Calculated properties

Task: estimate the r2SCAN result for an Au substitutional on Cu in NbCo<sub>2</sub>Cu intermetallic (space group Fm-3m, No. 225) (1 in 8).
Answer: a-axis length 5.826 Å, mean dopant-site bond length (CN = 8) 2.600 Å and relative change in mean atomic volume 1.469 %

Task: estimate the HSE06 result for Ga5SnP2As2Sb2 (space group Cm) (middle pair) (remark: doubtful: it includes the strain energy of another functional's geometry).
Answer: pair binding energy (negative = bound) -0.026 eV

Task: estimate the PET-MAD-S 1.6+D3(BJ) (machine-learned potential) result for a sheet of CaPS3 (space group R-3) (4 layers).
Answer: energy of cleavage 0.3 J/m²

Q: What does r2SCAN give for a (1 0 1) slab of silver bismuth fluoride (AgBiF<sub>4</sub>) (space group P4/mmm, No. 123) (13.0 Å film)?
A: The specific surface energy is 0.3 J/m².